First-principles data

| formula | space group | functional | remark | energy change ΔE on separating out solid tellurium [eV per Te atom] |
|---|---|---|---|---|
| GaMgSbTe | P3m1 | r²SCAN+rVV10 | the crystal is unstable | 1.33 |